Simulation summary

When near-interfacial O_i defect in a SiO2/Si3N4 stack (0.5 Å inside a-Si3N4 from interface 1, Si coordination number 2 (q = +1) and 2 (q = -2)) is calculated with HISS (remark: one site in one model; the defect moves or rebonds away from this site; its depth differs with its charge; the same calculation in HSE06 missed its lab check), the effective correlation energy U (charge 0) is 1.43 eV and the effective correlation energy U (charge -1) is 0.36 eV.

We ran PBEsol ΔSCF on r²SCAN+rVV10 geometries on a surface Ru atom (bonded to H, 6 Al and 4 Ru, and to Al of the adsorbate; 0.1 Å above the adsorbate-free surface's top heavy atom) beside reacted AlHMe2 (split into C2H6Al (on Ru) and H (on Ru)) on clean (110) surface of RuAl (1.00 nm⁻² coverage) (remark: its lab check passed, but had no case like this; other products may be lower) and found that its core-level Ru 3d5/2 binding-energy shift (relative to the substrate's own line) is 0.06 eV.

We ran r²SCAN-D4//ωB97X-D3(BJ) on the gas-phase ion-pair formation e⁻ + GeCl4(NMe3) → GeCl4⁻ + NMe3⁺ + e⁻ (remark: not checked against measurements) and found that its thermochemical threshold energy at 0 K is 5.63 eV.

When substitutional H on an O site (H_O) in low-density amorphous InGaZnO4 (5.24 g/cm³) (site average) is calculated with hybrid DFT (HSE06) (remark: a learned potential made the glass; not checked against measurements), the lowest single-hop barrier (charge +1, from H on metal to a hydroxyl) is 1.36 eV and the lowest single-hop barrier (charge +1, H moves among the metals) is 1.31 eV.

When WAl5 (space group #182) (Al-rich by 0.2 at.%) is calculated with r²SCAN + transition-state theory with r²SCAN vibrations (remark: this method missed its lab check on diffusion in compounds; a lower path may exist), the Arrhenius activation energy at 300 °C of the net-transport (not tracer) diffusivity of whole formula units (in the basal plane) is 5.17 eV, the log10 of the net-transport (not tracer) diffusivity of whole formula units in cm²/s at 100 °C (in the basal plane) is -71.2, the log10 of the net-transport (not tracer) diffusivity of whole formula units in cm²/s at 300 °C (in the basal plane) is -46.8, the log10 of the net-transport (not tracer) diffusivity of whole formula units in cm²/s at 400 °C (in the basal plane) is -40.1, the prefactor of the net-transport (not tracer) diffusivity of whole formula units (in the basal plane) is 0.04 cm²/s and the activation volume of the net-transport (not tracer) diffusivity of whole formula units (in the basal plane) is 1.07 atomic volumes.

When the aqueous cleavage of the Ta-O bond of TaO(OH)2-OTaO(OH)2 (a cluster model of Ta2O5) by H2SO4 (3 further explicit waters, etchant at 1 mol/L, its parts already together, a path on which the metal first binds the new group) is calculated with LC-ωPBE-D3(BJ)/SMD//B3LYP-D4 (remark: this method missed its lab check; includes the metal's uptake of water; the metal may hold too few waters; forms with a further bridge, which can be much lower, were left out), the Gibbs energy of the fourth transition state relative to the separated reactants (Ta-O breaks, 25 °C) is -84.2 kJ/mol and the Gibbs energy of the product complex relative to the separated reactants (25 °C) is -87.0 kJ/mol.

We ran r²SCAN+rVV10 on the (10-10)-oriented 180° domain wall in BN with the wurtzite structure (IDB* model of the zigzag inversion domain boundary, ε_11 = ε_22 = +2% (3 = polar axis)) and found that its mean bond length of B (inside a domain) is 1.583 Å, its mean bond length of B (at the wall) is 1.576 Å and its mean bond length of B (at the moving wall's transition state) is 1.566 Å.

When the aqueous half-reaction [SnF(H2O)5]³⁺ + 2 e⁻ ⇌ [SnF(H2O)3]⁺ + 2 H2O is calculated with ωB97M-V/SMD//B3LYP-D4 with 12 explicit outer waters plus a DLPNO-CCSD(T) correction found without them (remark: the method's mean absolute error on like measurements is 0.09 V), the standard reduction potential vs SHE is 0.25 V.

We ran ωB97X-D3(BJ) on gaseous IrH(PF3)4 (name: hydridotetrakis(trifluorophosphine)iridium) and found that its Ir-H distance is 1.632 Å, its shortest Ir-P distance (center to ligand) is 2.206 Å, its longest Ir-P distance (center to ligand) is 2.223 Å, its smallest H-Ir-P angle is 83 degrees, its largest H-Ir-P angle is 180 degrees and its smallest P-Ir-P angle is 97 degrees.

When an O atom (neighbours Zn at 1.93 Å (which has 4 O), Zn at 1.98 Å (4 O), Zn at 2.00 Å (4 O), In at 2.11 Å (5 O); 2.29 Å from the defect) at an O vacancy (charge +2; the missing O was bonded to 1 Ga and 3 Zn; nearest metals Ga at 1.8 Å, Zn at 2.0 Å, Zn at 2.2 Å, Zn at 2.7 Å and In at 3.6 Å) in amorphous 2:1:2 indium-gallium-zinc oxide (1 eV broadening, energies calibrated against the measured ZnO peak) is calculated with r²SCAN with a full core hole (remark: such values missed their lab check; a learned potential made the glass), the onset of the O K-edge absorption (where the cross-section reaches 0.25 Mb) is 532.01 eV, the centroid of the O K-edge absorption (over 528 to 548 eV) is 538.38 eV, the peak energy of the O K-edge absorption (1st of 2 peaks) is 533.9 eV and the peak energy of the O K-edge absorption (2nd of 2 peaks) is 537.1 eV.

We ran r²SCAN+rVV10 on a C atom (in CH3; bonded to 3 H, and to O of the surface) of reacted CH2 (turned into CH3 (with H from the slab, on O)) on hydroxylated monoclinic HfO2 (-111) facet with 2.3 terminal OH and 2.3 μ-OH groups per nm² (0.76 nm⁻² coverage) (remark: other products may be lower) and found that its bond length C-H is 1.10 Å, its bond length C-O (to the surface) is 1.41 Å and its height above the adsorbate-free surface's top heavy atom is 1.2 Å.

When TiO2 in the rutile structure with Al on 2 of the Ti sites and H on 2 of the interstitial sites in 8 formula units (most stable of the configurations tested, unstressed P1 structure, axes as in ideal rutile with a ≤ b) is calculated with DFT-LDA (remark: the same calculation in r2SCAN+rVV10 missed its lab check; undoped rutile TiO2 comes out much too soft), the soft-mode frequency along a is 153 cm-1, the soft-mode frequency along b is 116 cm-1, the soft-mode frequency along c is 137 cm-1, the soft-mode share of the ionic permittivity along a is 0.22, the soft-mode share of the ionic permittivity along b is 0.33 and the soft-mode share of the ionic permittivity along c is 0.41.

When polar Pca2₁ HfO2 containing Y on 6.25% of cation sites together with compensating O-site vacancies on 1.56% of O sites (coherently strained (111) film, +1% biaxial, disorder represented by one Hf30Y2O63 quasirandom cell, single ferroelectric domain, 1-axis long, 3-axis parallel to the fluorite-referenced polarization) is calculated with DFT (r2SCAN) (remark: not checked against measurements), the elastic constant C44 is 87 GPa, the elastic constant C55 is 70 GPa and the elastic constant C66 is 112 GPa.

When an oxygen divacancy in baddeleyite (zirconium(IV) oxide) (lowest-energy configuration for each charge state) is calculated with DFT (r2SCAN) (remark: the supercell may bias an open shell's anisotropy; not checked against measurements), the slope of the formation energy with tensile biaxial strain in the (001) plane (charge -1, Fermi level at the valence band top) is -56 meV/% and the slope of the formation energy with tensile strain under uniaxial stress along [100] (charge -1, Fermi level at the valence band top) is -58 meV/%.

We ran dielectric-dependent range-separated hybrid r²SCAN on O on S's site beside O on S's site in the same plane in free-standing monolayer 2H-MoS2 and found that its most stable charge with Fermi level in mid gap is 0.00 e, its highest stable charge is 1 e and its lowest stable charge is 0.00 e.

When the reaction Si* + F* + SiH4(g) → SiH* + SiH3F(g) at a top Si atom (originally bonded to 3 O and 1 F) on amorphous SiO2 (4.1 F nm⁻²) (1.45 nm^2 surface supercell) is calculated with RPBE//r²SCAN+rVV10 (remark: not checked against measurements; one patch of a glass that a learned potential made), the reaction energy of the ligand's uptake is 0.20 eV.

When the gas-phase oxidative-addition pathway from Ni(CO)3 + SiH2Cl2 to NiH(SiHCl2)(CO)3 is calculated with PBE0-D3(BJ)//ωB97X-D3(BJ) (remark: the same calculation in ωB97M-V missed its lab check on transition metals' reaction enthalpies; the bond is only partly broken in the product), the reaction enthalpy at 298 K is -28.3 kJ/mol.

When tetragonal P42/nmc ZrO2 with Mn substituting 3.12% of the cation sites and charge-compensating vacancies on 1.56% of the O sites (zero pressure, one Zr31MnO63 SQS) is calculated with r²SCAN+rVV10, the volume per cation site is 33.51 Å³ and the net spin moment of the cell (from a start with parallel spins) is 5 μB.

When polar Pca2₁ ZrO2 containing La on 6.25% of cation sites together with compensating O-site vacancies on 1.56% of O sites (coherently strained (111) film, 0% biaxial, disorder represented by one Zr30La2O63 quasirandom cell, single ferroelectric domain, 1-axis long, 3-axis parallel to the fluorite-referenced polarization) is calculated with DFT (PBEsol) (remark: not checked against measurements), the piezoelectric constant d33,f of a clamped film (along its normal) is -3.18 pm/V.

When a pair of neutral Be and I atoms in vacuum (lowest state found, impact parameter b = 0, vs. E_cm) is calculated with scalar-relativistic r²SCAN (remark: not checked against measurements), the distance of closest approach (at 1 eV) is 1.625 Å, the distance of closest approach (at 3 eV) is 1.544 Å, the distance of closest approach (at 10 eV) is 1.372 Å, the distance of closest approach (at 30 eV) is 1.134 Å, the distance of closest approach (at 100 eV) is 0.830 Å and the distance of closest approach (at 300 eV) is 0.595 Å.

We ran ωB97M(2)//PBE0-D3(BJ) on the gas-phase reaction W(vtms)(CO)5 → W(vtms)(CO)4 + CO (vtms: vinyltrimethylsilane) (remark: this method missed its lab check) and found that its bond dissociation enthalpy at 298 K is 130.5 kJ/mol.

When an O atom (bonded to 2 In and 1 Zn; to 3 In and 1 Zn without the defect; 3.02 Å from the defect) at interstitial H (charge -1; as a hydroxyl; nearest metals In at 2.6 Å, In at 2.6 Å, Ga at 2.7 Å, Zn at 2.8 Å and In at 3.1 Å) in amorphous 3:1:2 indium-gallium-zinc oxide is calculated with LAK on r²SCAN geometries (remark: such values missed their lab check; a learned potential made the glass; it may ionize in a larger cell; metals trap two of the electrons, and in HSE06 such forms are almost never as stable as charge +1), the quadrupole coupling C_Q of ¹⁷O is 2.91 MHz.

We ran r²SCAN on r²SCAN+rVV10 geometries on the reaction Si-N + CH3OH → Si-OCH3 + H-N of one molecule with one Si-N bond in amorphous Si44N62H26 (a model of SiN:H at 20 at.% H concentration) (at one 1.79 Å bond picked for a low transition state, with the attacked Si bonded to 1 H and 3 N, and the leaving N to 1 H and 2 Si at angles of 119° and 126° to the bond) (remark: the same calculation in r2SCAN+rVV10 missed its lab check on reaction energies; the glass is a bond-switching model; includes a lasting rearrangement of the glass) and found that its reaction energy (from the free gas and the empty glass, negative if favourable) is -0.49 eV.

When the aqueous equilibrium [VO2Cl2]⁻ + H2O ⇌ [VO2Cl2(OH)]²⁻ + H⁺ is calculated with PBE0-D3(BJ)/SMD//B3LYP-D4 with no outer waters and a literature proton hydration energy (remark: the same calculation in ωB97M-V/SMD missed its lab check; the method's mean absolute error on like measurements is 4.1 log units), the pKa at 25 °C is 14.3.

We ran DFT (PBEsol) on epitaxial Ni strained to the in-plane lattice of Au(100) (remark: the same calculation in r2SCAN+rVV10 missed its lab check on wetting) and found that its energy per atom to add monolayer 1 from the unstrained bulk metal (negative if it wets) is 1.01 eV, its energy per atom to add monolayer 2 from the unstrained bulk metal is 0.01 eV, its energy per atom to add monolayer 3 from the unstrained bulk metal is 0.12 eV, its change in surface energy from the first monolayer, against the bulk metal is 1.93 J/m², its binding energy per atom of the first monolayer against free atoms (positive if bound) is 4.45 eV and its energy per atom to bury the first monolayer under the substrate's top layer is -0.86 eV.

When rock-salt MgO with 2 Be for Mg in 16 formula units (one quasi-random cell, (111) film at -2% biaxial strain, space group P1, pseudocubic axes a ≤ b ≤ c, single domain at 0 K and fixed strain) is calculated with DFT (PBEsol) (remark: the same calculation in r2SCAN+rVV10 missed its lab check; r2SCAN+rVV10 misses the rise in permittivity seen in real (Be,Mg)O films), the mean static permittivity is 10.2, the static permittivity normal to the film is 9.85, the static permittivity along a is 9.86, the static permittivity along b is 10.0 and the static permittivity along c is 10.7.

We ran r²SCAN + harmonic transition-state theory on a Si dangling bond backed by two Si and one Ge near the interface of the HfO2/SiO2 stack on Si0.75Ge0.25(001) strained to Si (0.4 Å into the Si0.75Ge0.25 from interface 1, the upper (001) face of Si0.75Ge0.25 against SiO2, total charge +1, reaction: Si-H + H on an anion → bare Si + H2) (remark: one path at one site in one model; the reactants have a lower arrangement; only H's modes are counted; no tunnelling; the same calculation in HSE06 missed its lab check) and found that its kinetic isotope effect on the forward rate, hydrogen over deuterium (at 125 °C) is 5.1 and its kinetic isotope effect on the forward rate, hydrogen over deuterium (at 400 °C) is 2.8.

We ran B2GP-PLYP-D3(BJ)//ωB97X-D3(BJ) on the gas-phase ion-pair formation e⁻ + LaMe2(OH) → LaMe2⁺ + OH⁻ + e⁻ (remark: not checked against measurements) and found that its thermochemical threshold energy at 0 K is 8.75 eV.

When C incorporated on the Si sublattice neighboring a Si vacancy in zinc blende Si0.5Ge0.5 (space group #216) (ordered alloy, total magnetic moment 1 μB for q = +1 and 0 μB for q = 0) is calculated with HISS (remark: the same atoms are lower as another defect; the spin is unsure; may be a broken-symmetry spin state; such values missed their lab check), the vertical emission energy if radiative (electron capture at charge +1) is 1.02 eV, the vertical photoionization energy (electron release from charge 0) is 1.22 eV, the vertical emission energy if radiative (hole capture at charge 0) is 0.13 eV and the vertical photoionization energy (hole release from charge +1) is 0.33 eV.

We ran B2GP-PLYP-D3(BJ)//ωB97X-D3(BJ) on the gas-phase dissociative electron attachment e⁻ + RuCpH → RuH⁻ + Cp (remark: not checked against measurements) and found that its thermochemical threshold energy at 0 K is 3.56 eV.

We ran optB88-vdW//r²SCAN+rVV10 on the reaction O-H* + Ru(EtCp)2 → O-Ru(EtCp)* + EtCpH (Ru(EtCp)2 = bis(ethylcyclopentadienyl)ruthenium) at a full inhibitor layer of butanethiol (bound by BuSH + OH* → C4H9S* + H2O; 2.7 per nm²) on amorphous TiO2 with 4.1 OH per nm² (1.46 nm² cell) (remark: not checked against measurements; one patch of a glass that a learned potential made; the separated products may be too high) and found that its reaction energy (from the separated reactants to the separated products) is 1.71 eV.

When the reaction SnH4(g) → SnH3* + H* (dissociative adsorption) at the two atoms of one dimer (bare Ge and bare Ge) on otherwise H-covered Ge(001) with a (2×1) reconstruction (periodic surface cell, 2.56 nm²) is calculated with transition-state theory on HSE06-D3(BJ)//r²SCAN+rVV10 with a ωB97M-V cluster correction (remark: r2SCAN+rVV10 missed its lab check on barriers), the log10 of the rate of crossing the barrier in s⁻¹ (from the gas at 1 Torr, per free site, 300 °C) is 4.2, the log10 of the rate of crossing the barrier in s⁻¹ (from the gas at 1 Torr, per free site, 400 °C) is 3.9, the log10 of the rate of crossing the barrier in s⁻¹ (from the gas at 1 Torr, per free site, 500 °C) is 3.8, the log10 of the rate constant of crossing the barrier in s⁻¹ (from the adsorbed state, 300 °C) is 9.2, the log10 of the rate constant of crossing the barrier in s⁻¹ (from the adsorbed state, 400 °C) is 9.7 and the log10 of the rate constant of crossing the barrier in s⁻¹ (from the adsorbed state, 500 °C) is 10.1.